TM run on V2Mo2Al3 in R-3m, no. 166, neutral Mo on the Al site (Mo_Al) (14-fold site), pure-element reservoirs, 28-atom supercell (remark: doubtful: it includes the strain energy of another functional's geometry) finished: defect formation energy = 0.46 eV
DFT (r2SCAN) run on Y3Pt2Cd4 in C2/m finished: mean distance from Pt to its 9 nearest neighbours = 2.940 Å
DFT-PBEsol run on ZrRuAl in Cmcm, (100) surface, 8.2 Å film finished: density of states within about 0.2 eV of the Fermi level = 0.606 states/eV per atom
DFT-PBEsol run on Sr2ZnAl3 in Cm finished: bulk modulus = 46 GPa
SevenNet-l3i5 (machine-learned potential) run on Fe4Ge in I4/m, no. 87, (110) face, 8.7 Å thin film finished: surface energy = 2.13 J/m2
DFT-PBEsol run on Ni2AuSn4 in R-3m, no. 166, (11-20) face, 10.5 Å thin film finished: density of states within about 0.2 eV of the Fermi level = 0.492 states/eV per atom
DFT (r2SCAN) run on HgZnSe2 in P3m1, no. 156, neutral interstitial Hg (Hg_i), 48-atom simulation cell finished: largest shift of a host atom = 1.385 Å
hybrid DFT (HSE06) run on Ru3Co2 in P-3m1, no. 164, (10-10) face, 6.8 Å thin film (remark: doubtful) finished: work function = 4.61 eV